According to LDA, AgTaO3 perovskite (fully relaxed, space group R-3c, pseudocubic a ≤ b ≤ c, single-domain response at constant strain, 0 K) (remark: the same calculation in r2SCAN+rVV10 missed its lab check; the soft mode is very sensitive to the pseudopotentials) has a total (electronic + ionic) dielectric constant along a of 218, a b-axis static dielectric constant of 218 and a static dielectric constant along c of 227.